First-principles data

Ge3Hf3N8 (P-6) | SevenNet-0 (machine-learned potential) | bulk elastic modulus: 141 GPa
MgCdZn2Si2O8 (C2), -1.5% biaxial strain in the (010) plane, other dimensions held | SCAN (remark: doubtful) | direction-averaged hole mass mh (harmonic mean): 2.617 m_e
Ge2ZrTiO6 (Fm-3m) | r2SCAN | density: 5.006 g/cm^3 | average nearest-neighbor distance: 2.118 Å | lattice parameter a: 7.961 Å | mean distance between the germanium site and the 12 closest atoms: 2.815 Å
Ba4OBr6 (P63mc), -2.25% uniaxial strain along [0001] | PBE | strain energy: 1.515 meV per atom | uniaxial stress σ (positive in tension): -0.592 GPa
CoCu (C2/m) | EAM (force field) | arithmetic mean of the Voigt and Reuss shear moduli: 59.30 GPa | VRH Young's modulus: 154.8 GPa | VRH Poisson's ratio: 0.305 | speed of sound (longitudinal, polycrystalline): 4.888 km/s | speed of sound (shear waves, polycrystal): 2.588 km/s | Debye temperature ΘD from the average sound velocity: 381.7 K
HfSSe (P3m1), P3m1 order with 50% unlike pairs | PBE+D3(BJ) | relative energy taking the P3m1 atomic ordering with 25% unlike-species pairs as zero: -2.542 meV per atom
Ge4S7Se (R3m) | PET-OMAD-S (machine-learned potential) | cell volume per atom: 19.1 A^3/atom
ScGe2SbS5 (P3m1) | rev-vdW-DF2 | formation enthalpy: -0.81 eV/atom
TaMoSe2Te2 (P-6m2) | rev-vdW-DF2 | lattice parameter a: 3.484 Å | c lattice constant: 13.45 Å | density: 8.101 g/cm^3 | average nearest-neighbor distance: 2.669 Å | minimum first-shell distance around Mo: 2.724 Å | longest center-to-vertex distance in the Mo coordination polyhedron: 2.724 Å
Na3AgO (Pm-3m), -0.8% biaxial strain in the (001) plane | PBEsol | softest optical mode frequency at q = 0 (negative if unstable): 87.48 cm^-1
PbCdS2 (Cm), -1.5% uniaxial strain along [001] | PBE | strain energy: 0.997 meV per atom | uniaxial stress σ (positive in tension): -0.876 GPa
Al8C3N4 (R-3m) | r²SCAN+D4 | computed band gap Eg: 0.00 eV